Crystal  Space group  System  Method  Remark  Result
ZnPbTi$_{4}$N$_{2}$  P$\bar{6}$m2  neutral titanium monovacancy ($\mathrm{V_{Ti}}$) (site 1 of 2), 32 atoms per supercell  DFT (LDA)  -  density of states within about 0.4 eV of the Fermi level 0.626 states/eV per atom
Au4SiGeO6  P1  -  MACE-MPA-0 (machine-learned potential)  doubtful: it relaxed to a cell whose proportions differ from the given one's by over 8%  volume 15.7 Å³/atom
RhPd2Cu9  P4/mmm  neutral Cu vacancy (site 3 of 4), 48-atom cell  vdW-DF2  -  density of states within about 0.4 eV of the Fermi level 0.555 states/eV per atom
RhPdNiAl  F$\bar{4}$3m  neutral nickel on the palladium site ($\mathrm{Ni_{Pd}}$), 32 atoms per supercell  PBEsol+DMFT  -  largest lasting moment of a d shell in the paramagnet 0.731 μB; largest instantaneous moment of a d shell 1.146 μB
TiTaCo$_{2}$Al$_{4}$  P4mm  hafnium dopant on a tantalum site ($\mathrm{Hf_{Ta}}$), 1 in every 4 substituted  DFT-HSE06  -  density of states within about 0.4 eV of the Fermi level 0.427 states/eV per atom
Ti$_{2}$Bi  I4/mmm  (100) slab, 4.1-Å-thick slab  BEEF-vdW  -  density of states within about 0.2 eV of the Fermi level 1.999 states/eV per atom
alpha-PbO$_{2}$  -  phosphorus dopant on an oxygen site ($\mathrm{P_{O}}$), 1 in every 16 substituted  GAM  -  substitution energy 1.15 eV
RbAmO2F2  R-3m  -  DFT-PBEsol  doubtful  density of states within about 0.2 eV of the Fermi level 0.938 states/eV per atom; spin polarisation near the Fermi level 100 %
CoPd  -  (0001) film, ~8 Å thick ({111} of the parent cubic lattice), outermost Pd replaced by Pt  DFT-r2SCAN  -  density of states within about 0.2 eV of the Fermi level 0.674 states/eV per atom; spin polarisation near the Fermi level -52.09 %; largest spin moment on one atom 2.100 μB
PtNi$_{3}$Al$_{4}$  I4/mmm  tin dopant on an aluminum site ($\mathrm{Sn_{Al}}$), 1 in every 16 substituted  PET-OMAD-S (machine-learned potential)  -  substitution energy 1.56 eV
Pb$_{4}$Sn$_{3}$S$_{7}$  Cm  neutral tin on the lead site ($\mathrm{Sn_{Pb}}$) (site 3 of 4), supercell size: 42 atoms, reference: pure elements  PET-MAD-S 1.6 (machine-learned potential)  -  formation energy 0.45 eV
Zr$_{2}$Co$_{2}$Cu  P4/mbm  -  vdW-DF2  doubtful: it includes the strain energy of another functional's geometry  formation energy -0.25 eV/atom
Ag2HgSiS3Te  Cm  -  DFT-HSE06  -  theoretical band gap 1.14 eV
MnFe2Ni  P3m1  (11-20) surface, 4.9 Å film  MACE-MPA-0 (machine-learned potential)  -  surface energy 2.40 J/m2
Co$_{10}$CuNi  Cm  -  DFT-r2SCAN  -  volume 10.7 Å³/atom
RbLuO2  P63/mmc  (11-20) surface, 6.8 Å film  vdW-DF-C09  -  ionization potential 2.67 eV
TiPt$_{5}$P  P4/mmm  tellurium dopant on a phosphorus site ($\mathrm{Te_{P}}$), 1 in every 4 substituted  DFT-r2SCAN  -  substitution energy 2.62 eV
Rb$_{2}$PdCl$_{3}$I  Amm2  -  rVV10  doubtful  hole mass (harmonic mean over directions) 2.042 m_e
Ti$_{2}$NbAl$_{3}$  P$\bar{3}$m1  -  PET-OMAD-S (machine-learned potential)  -  formation energy -0.27 eV/atom
Rb$_{4}$KH$_{5}$  R$\bar{3}$m  barium dopant on a rubidium site ($\mathrm{Ba_{Rb}}$) (site 2 of 2), 1 in every 12 substituted  SevenNet-0 (machine-learned potential)  -  substitution energy -1.26 eV
GaAl$_{7}$P$_{7}$As  Cm  tin dopant on an aluminum site ($\mathrm{Sn_{Al}}$) (site 1 of 7), 1 in every 14 substituted  DFT-PBEsol  -  theoretical widest gap near the Fermi level 1.312 eV; theoretical gap between filled and empty levels 0.000 eV
Sn$_{5}$Ge$_{4}$Si  Cm  neutral silicon on the tin site ($\mathrm{Si_{Sn}}$) (site 4 of 5), 30 atoms per supercell  r2SCAN+SOC  -  density of states within about 0.4 eV of the Fermi level 0.060 states/eV per atom
InGa3Al2N6  C2  (100) surface, 4.8 Å film  r2SCAN+D3(BJ)  -  electron affinity 4.12 eV
Ir  -  (0001) film, approximately 13 Å thick, with Pt on the outermost Ir sites  DFT-PBEsol  -  work function 5.66 eV